Calculated properties

| Compound | Case | Method | Remark | Result |
|---|---|---|---|---|
| fluorinated monoclinic HfO2(-111), with 18.3 F per nm² | N atom (bonded to 2 C and Si) of intact adsorbed SiH3(NiPr2), coverage 0.76 per nm² | r2SCAN ΔSCF on r2SCAN+rVV10 geometries | not checked against measurements; the surface is metastable, as it has a lower form; a bond of the surface opens | N 1s core-level shift (CLS) referenced to N coordinated by 2 C and Si in gas-phase SiH3(NiPr2) 0.22 eV; initial-state component of the N 1s core-level binding energy shift, referenced to N bonded to 2 C and Si in isolated gas-phase SiH3(NiPr2) 1.32 eV; final-state part of the N 1s binding-energy shift vs. N bonded to 2 C and Si in gas-phase SiH3(NiPr2) -1.10 eV |
| SiO2(101) (α-cristobalite, single SiOH: 4.9 nm⁻²) | N atom (in C2H7NSSb; bonded to 2 C and Sb; accepting an H bond from O) of the adsorbed product of the step O-Sb(NMe2)2* + H2S → O-Sb(NMe2)(SH)* + HNMe2 (earlier: Sb(NMe2)3 binds at O-H and loses NMe2 as HNMe2), surface coverage 0.61 nm⁻² | r2SCAN ΔSCF on r2SCAN+rVV10 geometries | not checked against measurements; the product may have lower forms; less sure, as electrons probably drifted into a level that the hole pulls down | core-level N 1s binding-energy shift (relative to N bonded to 2 C and Sb in gaseous Sb(NMe2)3) 1.03 eV; final-state (screening) part of the N 1s shift (relative to N bonded to 2 C and Sb in gaseous Sb(NMe2)3) -0.51 eV |
| Si3N4/Al0.25Ga0.75N stack with interfaces on the polar Al0.25Ga0.75N faces | N atom (bonded to 2 Si at 1.66 to 1.71 Å with an angle of 151°; 2.8 Å from the defect's centre; 1.4 Å into the amorphous Si3N4 from the interface at the N face (000-1) of Al0.25Ga0.75N) at an N dangling bond (backed by two Ga and one Al) (charge -1; 0.7 Å into the Al0.25Ga0.75N from the interface at the N face (000-1) of Al0.25Ga0.75N) in a stack | HSE06 ΔSCF | atoms' shifts narrowly missed their lab check; one small model of the interface; the defect has rebonded away from its first site | ΔBE (N 1s, same atom, with defect minus without) -0.73 eV |
| Cl-terminated Si0.5Ge0.5(100)-(2×1) (one Cl per dimer atom) | N atom (bonded to 3 H, and to Si of the surface; donating 2 H bonds to Cl) of intact adsorbed NH3, surface coverage 0.82 nm⁻² | HSE06 ΔSCF on r2SCAN+rVV10 geometries | not checked against measurements; one random arrangement of the alloy | N 1s XPS peak shift in binding energy, referenced to N with 3 bonded H neighbours in NH3 vapour 0.14 eV |
| clean (0001) face of Al2O3 in the alpha phase | N atom (bonded to 2 C and Ta, and to Al of the surface; one of 2 alike) of intact adsorbed Ta(NtBu)(NEt2)3, surface coverage 0.73 nm⁻² | PBEsol ΔSCF on r2SCAN+rVV10 geometries | not checked against measurements; partly dissociated, with a bond stretched by over 18% | N 1s binding energy shift with respect to N bonded to 2 C and Ta in gas-phase TBTDET 0.28 eV |
| hydroxylated monoclinic ZrO2(-111) surface (4.5 bridging OH/nm²) | N atom (in C4H12HfN2; bonded to 2 C and Hf; accepting an H bond from O) of the adsorbed product of the step O-H* + O-Hf(NMe2)3* → (O)2Hf(NMe2)2* + HNMe2 (earlier: Hf(NMe2)4 binds at O-H and loses NMe2 as HNMe2), surface coverage 0.75 nm⁻² | r2SCAN ΔSCF on r2SCAN+rVV10 geometries | not checked against measurements; the product may have lower forms | N 1s binding energy shift relative to N bonded to 2 C and one Hf in gas-phase TDMAH -0.61 eV; initial-state N 1s CLS vs N bonded to 2 C and Hf in Hf(NMe2)4(g) 0.41 eV; part of the N 1s core-level shift arising from screening of the core hole, referenced to N bonded to 2 C and Hf in tetrakis(dimethylamino)hafnium vapor -1.02 eV |
| pristine p(2×2)-reconstructed Ge(100) with buckled dimers | N atom (bonded to 2 C and Si) of intact adsorbed SiH(NMe2)3, surface coverage 0.78 nm⁻² | HSE06 ΔSCF on r2SCAN+rVV10 geometries | not checked against measurements | N 1s core-electron binding energy shift (ΔCEBE) from N attached to 2 C and one Si in gaseous (Me2N)3SiH 1.02 eV |
| pristine p(2×2)-reconstructed Si(100) with buckled dimers | N atom (in C4H10N; bonded to 2 C, and to Si of the surface) of reacted SiH2(NEt2)2 (split into C4H12NSi (on Si) and C4H10N (on Si)), surface coverage 0.42 nm⁻² | r2SCAN ΔSCF on r2SCAN+rVV10 geometries | not checked against measurements; other products may be lower | N 1s core-level BE shift referenced to N bonded to 2 C and Si in the isolated BDEAS precursor -0.68 eV; initial-state part of the N 1s shift (relative to N bonded to 2 C and Si in gaseous SiH2(NEt2)2) 1.21 eV; final-state (screening) part of the N 1s shift (relative to N bonded to 2 C and Si in gaseous SiH2(NEt2)2) -1.89 eV |
| wurtzite GaN | Ge_Ga–As_N pair, charge +1, atom: N with 1 Ge at 1.88 Å and 3 Ga at 1.96 to 2.00 Å, 1.9 Å from the defect | HSE06 ΔSCF on r2SCAN geometries | such values missed their lab check | N 1s core-level binding energy shift from the defect-free crystal 0.89 eV |
| pristine Ru(0001) | N atom (bonded to 2 C and Mo, and to Ru of the surface) of intact adsorbed Mo(NtBu)2(NMe2)2, surface coverage 0.63 nm⁻² | RPBE ΔSCF on r2SCAN+rVV10 geometries | not checked against measurements; partly dissociated, with a bond stretched by over 18% | core-level N 1s binding-energy shift (relative to N bonded to 2 C and Mo in gaseous Mo(NtBu)2(NMe2)2, after adding the adsorbate-free surface's work function) -0.20 eV |
| Si3N4 on (111) silicon | N atom (bonded to 3 Si at 1.76 to 1.80 Å; 5.1 Å from the defect's centre; 2.9 Å into the amorphous Si3N4 from the other interface) at an N vacancy (charge 0; spin moment 1 μB; 4.2 Å into the amorphous Si3N4 from the interface) in a stack | PBEsol ΔSCF on HSE06 geometries | atoms' shifts narrowly missed their lab check; one small model of the interface; the mean of any spin-split line; atoms move off their sites | ΔBE (N 1s, same atom, with defect minus without) 2.27 eV |
| (0001)-oriented β-Si3N4 with surface concentrations of 6.0 × 10¹⁴ OH/cm² and 6.0 × 10¹⁴ NH/cm² | N atom (in C12H33N4Zr; bonded to 2 C and Zr; one of 3 alike) of reacted Zr(NEtMe)4 (turned into C12H33N4Zr (with H from the slab, on O)), surface coverage 0.67 nm⁻² | HSE06 ΔSCF on r2SCAN+rVV10 geometries | not checked against measurements; the surface is metastable, as it has a lower form; other products may be lower | N 1s core-level shift with respect to N bound to 2 C and Zr in gaseous Zr(NEtMe)4 0.06 eV |